Simulation summary

alpha-Al2O3 (R-3c, No. 167), Ni(Al) defect, charge -1, spin 1, about C3 symmetry, nucleus: Al with 6 O at 1.89 to 1.94 Å, 2.62 Å from the atom with the most spin | r2SCAN on HSE06 geometries (remark: the isotropic part lacks core polarization) | ²⁷Al isotropic hyperfine coupling constant: -1.74 MHz | ²⁷Al anisotropic hyperfine constant b (A∥ = a + 2b): 0.97 MHz
wurtzite AlN (P63mc, No. 186), V(Al)-Ga(Al) pair, charge -1, spin 1, about C1 symmetry, nucleus: Al with 4 N at 1.86 to 1.89 Å, 1.89 Å from the atom with the most spin | hybrid DFT (HSE06) (remark: the isotropic part lacks core polarization) | ²⁷Al isotropic hyperfine coupling constant: -12.7 MHz | ²⁷Al anisotropic hyperfine constant b (A∥ = a + 2b): 0.67 MHz